First-principles data

At the hybrid DFT (HSE06) level, BaZnOTe (Cmcm) shows a calculated least direct gap of 2.54 eV. According to a fit to the RPA's screening (on r²SCAN's bands), Al2 Ca5 Sb6 (Pbam, No. 55) has an inverse range of the screening of 1.16 Å⁻¹. At the DFT (r2SCAN) level, a (02-21)-oriented Ag1 Al2 Yb1 surface (R-3m, No. 166) shows an adsorption energy of whole CH4 in r2SCAN of -0.27 eV. According to the study of a defect (r²SCAN+rVV10, against HSE06's band edges), Se-site Cl in S1 Se1 Si1 (P2<sub>1</sub>/c, No. 14) has a defect's formation energy in mid-gap, under the growth that favours it of 1.69 eV. According to DFT (r2SCAN), a S interstitial in Hf1 N2 Ta1 (Pbcm, No. 57) (remark: with one N atom pushed out of its site, with the framework broken) has a binding energy of one added S atom of -6.23 eV. At the DFT (r2SCAN) level, a neutral Se vacancy in La3AlSe6 (Cmc21) (Se-rich) shows a formation energy of 3.79 eV. According to DFT (r2SCAN), Ta7Al (Pm-3) has a formation energy of -0.10 eV per atom. According to the study of doping limits (r²SCAN, against HSE06's band edges), monoclinic Sc<sub>2</sub>O<sub>3</sub> has a n-type doping limit below the conduction-band bottom of -0.32 eV and a p-type doping limit above the valence-band top of 0.97 eV. At the DFT (r2SCAN) level, N4 Sc1 Ti4 (I4/m, No. 87) shows a density of 4.94 g/cm³, an energy above competing phases of 38 meV/atom, a cohesive energy of 6.48 eV/atom and a states at Fermi level of 0.32 per eV per atom. According to r²SCAN+rVV10, KSbP2Se6 (P21) has a magnetic moment of 0.00 μB per atom. According to DFT (r2SCAN), a (112)-oriented B4 Ni2 Ti1 surface (Immm, No. 71) (remark: on (112), O next to Ti, H to B and Ti) has a barrier to splitting adsorbed H2O in r2SCAN of 0.75 eV, a transition-state energy for splitting H2O in r2SCAN of -0.104 eV and an energy of H2O's fragments side by side in r2SCAN of -0.99 eV. According to rev-vdW-DF2, a (100)-oriented Se3 Ta1 surface (P2<sub>1</sub>/m, No. 11) has a work function of 5.57 eV. At the DFT (r2SCAN) level, Au2 Ge2 Sr1 (I4/mmm, No. 139) shows a phonon-limited resistivity at 300 K of 22.7 μΩ cm. At the DFT (r2SCAN) level, a (10-2)-oriented Ir1 La1 O4 surface (P2<sub>1</sub>/c, No. 14) shows a work function of 5.17 eV. At the DFT (r2SCAN) level, La2 Rh1 Zn1 (P2<sub>1</sub>/m, No. 11) shows a formation energy of -0.57 eV per atom. At the DFT (r2SCAN) level, cubic perovskite SrFeO<sub>3</sub> shows a formation energy of -2.28 eV per atom. According to hybrid DFT (HSE06), ZnRh2O4 (Fd-3m) has a calculated least direct gap of 2.92 eV, a density of 7.26 g/cm³ and an energy above competing phases of -84 meV/atom. When it is measured, the band gap is 2.2 eV (spinel, approximate). At the the study of doping limits (r²SCAN, against HSE06's band edges) level, LiCaAs (F-43m) shows a p-type doping limit above the valence-band top of 0.44 eV, a n-type doping limit below the conduction-band bottom of 2.80 eV and a lower doping limit of 0.44 eV. At the the study of doping limits (r²SCAN, against HSE06's band edges) level, Ca2 Ga1 O6 Sb1 (P2<sub>1</sub>/c, No. 14) shows a p-type doping limit above the valence-band top of 1.94 eV and a n-type doping limit below the conduction-band bottom of 0.50 eV. According to DFT (r2SCAN), a (111)-oriented Ga1 Pt1 surface (P4/mmm, No. 123) has a surface energy of 0.50 J/m². According to r²SCAN+U, Sr8Cu7HgF32 (Immm) (remark: the magnetic order is undecided) has a largest atomic moment of 0.80 μB, a magnetisation of 0.02 T and a lead of parallel spins over the best other order of 0.0 meV per magnetic atom. According to DFT (r2SCAN), Fe5 Ni3 (Cmmm, No. 65) has a volume of 11.4 Å³ per atom. According to DFT-PBEsol, a (210)-oriented perovskite CaNbO<sub>3</sub> surface has a surface energy of 1.42 J/m². At the r²SCAN+rVV10 level, a (120)-oriented As1 Nb3 surface (P4<sub>2</sub>/n, No. 86) shows a surface energy of 2.27 J/m².